[DFT-r2SCAN] Au4 Cr1 (space group I4/m) (remark: not the ground state): lowest zone-center optical phonon frequency (negative if imaginary) = 65.13 cm^-1
[PBEsol+DMFT] Fe1 Ge3 Se2 Te2 (space group Cm) (remark: not the ground state): calculated band-gap energy = 0.00 eV
[DFT-r2SCAN] Fe1 Na1 O3 (space group R-3): magnetization M = 0.00 Bohr magnetons per atom
[PBEsol on HSE06 bands + SOC] Au1 Ba2 N1 (space group R3m): orientation-averaged electron mobility at 300 K = 117.2 cm2/V·s, electron mobility perpendicular to the c axis at 300 K = 138.7 cm2/V·s, electron mobility μe in the c direction at 300 K = 74.27 cm2/V·s, directionally averaged hole mobility at 300 K = 11.95 cm2/V·s, basal-plane μp at 300 K = 12.08 cm2/V·s, μh along c at 300 K = 11.70 cm2/V·s
[MS-PBEl] C2 N1 Ti3 (space group I4/mmm), lattice parameters set to Zr3C2N values: DOS within ~0.2 eV of EF = 0.340 states/eV per atom
[SevenNet-0 (machine-learned potential)] Ga3 O8 Sc1 Zn2 (space group R-3m): Hill-averaged shear modulus GH = 61.35 GPa, polycrystalline Young's modulus (Hill) = 162.7 GPa, C11 = 250.8 GPa, C12 = 115.8 GPa, C13 = 99.87 GPa, C33 = 268.0 GPa
[DFT-HSE06] MgHgO2 (space group C2/c): calculated band-gap energy = 3.44 eV
[PET-MAD-S 1.6 (machine-learned potential)] Hf1 Mo5 (space group P4/mmm): lowest zone-center optical phonon frequency (negative if imaginary) = 84.14 cm^-1
[SevenNet-0 (machine-learned potential)] As2 Ba1 Mg1 (space group P-6m2): lowest zone-center optical phonon frequency (negative if imaginary) = 61.79 cm^-1
[DFT-HSE06] Al1 B1 O4 Zn1 (space group I-4), pressurized to 8 GPa: volume = 9.7 Å³/atom
[revTPSS] Ba1 O6 Sb2 (space group P4/mmm), biaxial ε∥ = -1%, (001) plane: DOS within ~0.2 eV of EF = 0.211 states/eV per atom
[SCAN] Sb2 Sc3 Se1 (space group P-3m1): volume = 23.6 Å³/atom
[DFT-r2SCAN] Mg3 Te4 Zn1 (space group P-43m), biaxial ε∥ = +4.5%, (111) plane: unit-cell parameter a = 6.507 angstrom, theoretical density = 3.925 g/cm^3, mean NN distance = 2.749 angstrom, shortest bond length from Te to its first coordination sphere = 2.675 angstrom, longest Te–neighbour distance in the first coordination sphere = 2.869 angstrom, perpendicular strain ε⊥ along the (111) normal = -3.218 %
[PET-OMat-S (machine-learned potential)] N1 Sc2 Ti1 Zn1 (space group P4/mmm): volume = 16.0 Å³/atom
[DFT (LDA)] Li3 Nb1 O4 (space group I4/mmm), under biaxial strain of +1.5% in the (110) plane, other dimensions fixed: calculated minimum direct energy gap = 1.121 eV
[DFT (LDA)] S2 Ti1 (space group P63mc), biaxial ε∥ = +0.8%, (0001) plane: lowest zone-center optical phonon frequency (negative if imaginary) = 28.35 cm^-1
[optPBE-vdW] Pd2 Ta1 (space group Immm), biaxial ε∥ = +1.2%, (001) plane: lowest zone-center optical phonon frequency (negative if imaginary) = 106.7 cm^-1
[HISS] Ge13C (space group I-4m2) (remark: doubtful): calculated band-gap energy = 0.36 eV
[PBEsol+DMFT] ScZrRuIr (space group F-43m): maximum long-time d-shell magnetic moment in the paramagnetic phase = 0.029 μB, largest instantaneous d-electron local moment = 1.452 μB, ratio of the quasiparticle effective mass to the band mass = 1.060
[DFT-PBEsol] Ga1 In1 S2 (space group R3m): compression modulus = 58 GPa
[DFT-HSE06] Ga1 In2 P3 (space group I-4m2), pressurized to 2 GPa: calculated band-gap energy = 1.79 eV
[DFT-r2SCAN] Hg4 Se5 Te1 Zn2 (space group P3m1), biaxial ε∥ = +2%, (10-10) plane: lowest zone-center optical phonon frequency (negative if imaginary) = 17.43 cm^-1
[RS-DDH] calcium ferrite-type SrSc2O4: calculated band-gap energy = 5.85 eV
[HISS] Co2 Ge1 Ru1 Si2 (space group P4mm): volume = 11.4 Å³/atom